First-principles data

We ran DFT-r2SCAN on orthorhombic V5Fe6Sn (No. 71) and found that its mean Bader basin volume (V) is 10.7 Å³, its mean Bader basin volume (Fe) is 14.3 Å³ and its mean Bader basin volume (Sn) is 18.9 Å³.
We ran DFT-r2SCAN on orthorhombic Ni4PdPt (No. 47) and found that its mean Bader basin volume (Ni) is 10.6 Å³, its mean Bader basin volume (Pd) is 14.8 Å³ and its mean Bader basin volume (Pt) is 16.3 Å³.
We ran DFT-r2SCAN on trigonal EuCd(OH)2Cl2 (No. 156) and found that its mean Bader basin volume (Eu) is 18.6 Å³, its mean Bader basin volume (Cd) is 17.2 Å³, its mean Bader basin volume (O) is 16.1 Å³, its mean Bader basin volume (H) is 2.5 Å³ and its mean Bader basin volume (Cl) is 29.5 Å³.
We ran DFT-r2SCAN on tetragonal Ca2Pt3InGa4 (No. 115) and found that its mean Bader basin volume (Ca) is 14.0 Å³, its mean Bader basin volume (Pt) is 27.3 Å³, its mean Bader basin volume (In) is 20.8 Å³ and its mean Bader basin volume (Ga) is 16.3 Å³.
When orthorhombic Mg2MnPd5 (No. 55) is calculated with DFT-r2SCAN, the mean Bader basin volume (Mg) is 5.4 Å³, the mean Bader basin volume (Mn) is 11.5 Å³ and the mean Bader basin volume (Pd) is 19.9 Å³.
We ran r²SCAN+rVV10 on orthorhombic Sr2GeS4 (No. 62) and found that its mean Bader basin volume (Sr) is 19.8 Å³, its mean Bader basin volume (Ge) is 12.1 Å³ and its mean Bader basin volume (S) is 30.5 Å³.
When GdMoN3 (C2/c) is calculated with DFT-r2SCAN, the mean Bader basin volume (Gd) is 15.3 Å³, the mean Bader basin volume (Mo) is 11.8 Å³ and the mean Bader basin volume (N) is 16.0 Å³.
When tetragonal Rb2PtH2 (No. 139) is calculated with r²SCAN+rVV10, the mean Bader basin volume (Rb) is 29.7 Å³, the mean Bader basin volume (Pt) is 40.6 Å³ and the mean Bader basin volume (H) is 11.3 Å³.
When tetragonal Na5Nd4Si4O16F (No. 82) is calculated with DFT-r2SCAN, the mean Bader basin volume (Na) is 9.0 Å³, the mean Bader basin volume (Nd) is 15.7 Å³, the mean Bader basin volume (Si) is 2.8 Å³, the mean Bader basin volume (O) is 16.1 Å³ and the mean Bader basin volume (F) is 12.7 Å³.
When tetragonal CoIr2 (No. 139) is calculated with DFT-r2SCAN, the mean Bader basin volume (Co) is 9.7 Å³ and the mean Bader basin volume (Ir) is 15.0 Å³.
We ran DFT-r2SCAN on orthorhombic Mg3ZnO4 (No. 47) and found that its mean Bader basin volume (Mg) is 4.5 Å³, its mean Bader basin volume (Zn) is 8.5 Å³ and its mean Bader basin volume (O) is 13.3 Å³.
We ran r²SCAN+rVV10 on monoclinic Na3Er2SbTe6 (No. 12) and found that its mean Bader basin volume (Na) is 10.1 Å³, its mean Bader basin volume (Er) is 17.0 Å³, its mean Bader basin volume (Sb) is 24.3 Å³ and its mean Bader basin volume (Te) is 46.7 Å³.
We ran DFT-r2SCAN on tetragonal La2Mn3RhP4 (No. 115) and found that its mean Bader basin volume (La) is 22.0 Å³, its mean Bader basin volume (Mn) is 11.8 Å³, its mean Bader basin volume (Rh) is 17.5 Å³ and its mean Bader basin volume (P) is 21.4 Å³.
We ran DFT-r2SCAN on monoclinic Ag2PO4 (No. 11) and found that its mean Bader basin volume (Ag) is 19.4 Å³, its mean Bader basin volume (P) is 2.8 Å³ and its mean Bader basin volume (O) is 14.9 Å³.
When Zr2Te4O11Br2 (P-1) is calculated with r²SCAN+rVV10, the mean Bader basin volume (Zr) is 9.9 Å³, the mean Bader basin volume (Te) is 18.9 Å³, the mean Bader basin volume (Br) is 35.2 Å³ and the mean Bader basin volume (O) is 15.0 Å³.
When tetragonal LaAu2Ge3 (No. 139) is calculated with DFT-r2SCAN, the mean Bader basin volume (La) is 22.2 Å³, the mean Bader basin volume (Au) is 23.1 Å³ and the mean Bader basin volume (Ge) is 19.5 Å³.
When monoclinic NaCa2PuO6 (No. 14) is calculated with r²SCAN+U, the mean Bader basin volume (Na) is 7.9 Å³, the mean Bader basin volume (Ca) is 12.2 Å³, the mean Bader basin volume (Pu) is 12.8 Å³ and the mean Bader basin volume (O) is 15.2 Å³.
When orthorhombic BaAg2Nb2O7 (No. 44) is calculated with DFT-r2SCAN, the mean Bader basin volume (Ag) is 20.2 Å³, the mean Bader basin volume (Ba) is 20.2 Å³, the mean Bader basin volume (Nb) is 9.2 Å³ and the mean Bader basin volume (O) is 13.5 Å³.
When tetragonal SrPdAs (No. 109) is calculated with DFT-r2SCAN, the mean Bader basin volume (Sr) is 18.7 Å³, the mean Bader basin volume (Pd) is 24.7 Å³ and the mean Bader basin volume (As) is 26.8 Å³.
We ran DFT-r2SCAN on orthorhombic Ba3Pt3Zn2 (No. 63) and found that its mean Bader basin volume (Ba) is 27.7 Å³, its mean Bader basin volume (Pt) is 32.4 Å³ and its mean Bader basin volume (Zn) is 18.6 Å³.
We ran DFT-r2SCAN on Fe2P-type Pt2Ge (No. 189) and found that its mean Bader basin volume (Pt) is 17.5 Å³ and its mean Bader basin volume (Ge) is 11.4 Å³.
When orthorhombic LaZnInSe3 (No. 62) is calculated with r²SCAN+rVV10, the mean Bader basin volume (La) is 22.1 Å³, the mean Bader basin volume (Zn) is 13.9 Å³, the mean Bader basin volume (In) is 27.5 Å³ and the mean Bader basin volume (Se) is 31.7 Å³.
When Mg30MnAlO32 (P4/mmm) is calculated with r²SCAN+U, the mean Bader basin volume (Mg) is 4.5 Å³, the mean Bader basin volume (Mn) is 11.5 Å³, the mean Bader basin volume (Al) is 3.3 Å³ and the mean Bader basin volume (O) is 14.0 Å³.
We ran DFT-r2SCAN on monoclinic MgSnF4 (No. 15) and found that its mean Bader basin volume (Mg) is 4.7 Å³, its mean Bader basin volume (Sn) is 18.6 Å³ and its mean Bader basin volume (F) is 14.9 Å³.
When C6H18F4O2P2Si (P21/c) is calculated with r²SCAN+rVV10, the mean Bader basin volume (H) is 6.1 Å³, the mean Bader basin volume (Si) is 2.4 Å³, the mean Bader basin volume (C) is 12.8 Å³, the mean Bader basin volume (P) is 4.8 Å³, the mean Bader basin volume (O) is 15.1 Å³ and the mean Bader basin volume (F) is 14.8 Å³.
When monoclinic Y2PtZn2 (No. 12) is calculated with DFT-r2SCAN, the mean Bader basin volume (Y) is 16.9 Å³, the mean Bader basin volume (Pt) is 28.2 Å³ and the mean Bader basin volume (Zn) is 22.2 Å³.
We ran DFT-r2SCAN on tetragonal ZrCoRu2B (No. 123) and found that its mean Bader basin volume (Zr) is 12.7 Å³, its mean Bader basin volume (Co) is 12.2 Å³, its mean Bader basin volume (Ru) is 17.0 Å³ and its mean Bader basin volume (B) is 6.9 Å³.
We ran r²SCAN+rVV10 on trigonal FrKNaBi (No. 164) and found that its mean Bader basin volume (Fr) is 50.3 Å³, its mean Bader basin volume (K) is 26.7 Å³, its mean Bader basin volume (Na) is 14.8 Å³ and its mean Bader basin volume (Bi) is 81.5 Å³.
When monoclinic IrSn3Ge (No. 12) is calculated with DFT-r2SCAN, the mean Bader basin volume (Ir) is 22.8 Å³, the mean Bader basin volume (Sn) is 23.4 Å³ and the mean Bader basin volume (Ge) is 19.4 Å³.
When CaRh3Sb2 (C2/m) is calculated with DFT-r2SCAN, the mean Bader basin volume (Ca) is 13.7 Å³, the mean Bader basin volume (Rh) is 19.8 Å³ and the mean Bader basin volume (Sb) is 21.8 Å³.
We ran r²SCAN+rVV10 on monoclinic Pt2RhS6 (No. 12) and found that its mean Bader basin volume (Pt) is 15.6 Å³, its mean Bader basin volume (Rh) is 13.8 Å³ and its mean Bader basin volume (S) is 20.9 Å³.
We ran DFT-r2SCAN on tetragonal CaFeRuAs2 (No. 119) and found that its mean Bader basin volume (Ca) is 14.3 Å³, its mean Bader basin volume (Fe) is 12.2 Å³, its mean Bader basin volume (Ru) is 18.9 Å³ and its mean Bader basin volume (As) is 23.5 Å³.